Calculated properties

Zr3AlN (010) on cubic ZnS (110) | r2SCAN+rVV10 (remark: this method failed a lab check: work of separation) | work of interfacial separation: 2.66 J/m2
C2/c Ta2O5(100) on P63/mmc Ru(0001) | r2SCAN+rVV10 (remark: this method missed its lab check) | out-of-plane static dielectric constant of the film: 28.3
Mg_Ga at the TiN(111)/GaN(10-10) interface, 3.03 × 10¹⁴ atoms per square centimeter | DFT-HSE06 (remark: a lone dopant may differ; an idealized interface; the same calculation in r2SCAN failed its lab check on Si and Ge) | energy at the Ga site in bulk GaN relative to the main interface site: 2.16 eV | relative energy (substituting for Ga in atomic layer 3 of GaN, vs. main interface site): 1.09 eV | relative energy E_rel at the gallium site in the 1st atomic plane of GaN (main interface site taken as zero): 0.00 eV | substitutional impurity energy on the titanium site in the second atomic plane of TiN, referenced to the principal interface site: -0.06 eV
GaN channel with a Hf0.8Mg0.2O1.31N0.33 dielectric | dielectric-dependent PBE0 (remark: a learned potential made the glass) | theoretical dielectric film band gap (Eg): 4.822 eV
K on GaAs(110) | DFT-r2SCAN | interfacial energy per unit area (γ_int): -0.34 J/m2
ScB2/BeTe (001) stack | DFT-r2SCAN | interfacial energy per unit area (γ_int): 0.76 J/m2
ZnSnP2 (110) deposited on InGaP2 (112) [zincblende (110)], fit 3 | DFT-HSE06 (remark: not checked against measurements) | ΔEv (ZnSnP2 relative to InGaP2): 0.05 eV | ΔEc (ZnSnP2 relative to InGaP2): -0.03 eV
TiTc (111)/Ba4Sb2O (001) | r2SCAN+rVV10 with HSE06 band edges (remark: this method failed a lab check: a barrier's change between two metals on one substrate) | φBn: 0.00 eV | φBp: 0.96 eV